{"formula": "monoclinic Au5In2 intermetallic", "sg": "C2/c", "xc": "DFT-PBEsol", "lattice parameter along the a axis [angstrom]": 13.14, "lattice constant b [angstrom]": 5.136, "unit cell dimension c [angstrom]": 7.553, "mass density [g cm⁻³]": 15.89, "mean nearest-neighbour (NN) spacing [angstrom]": 2.860, "cell angle beta (conventional cell) [°]": 95.19}
{"formula": "monoclinic magnesium lutetium titanium oxide (MgLu2TiO6)", "sg": "P21/c", "case": "neutral vacant Ti site (VTi), pure-element reservoirs, 40-atom supercell", "xc": "r²SCAN+D3(BJ)-ATM", "formation energy [eV]": 16.06}
{"formula": "monoclinic Mg3Zn8Al intermetallic", "sg": "Cm", "case": "neutral Al on the Zn site (AlZn) (site 2 of 4), 36 atoms per supercell", "xc": "rev-vdW-DF2", "N(E) within ~0.4 eV of EF [states/eV per atom]": 0.296}
{"formula": "Ru4RhAl5", "sg": "P4/mmm", "xc": "r²SCAN+SOC", "remark": "doubtful: it includes the strain energy of another functional's geometry", "ΔEf [eV per atom]": -0.82}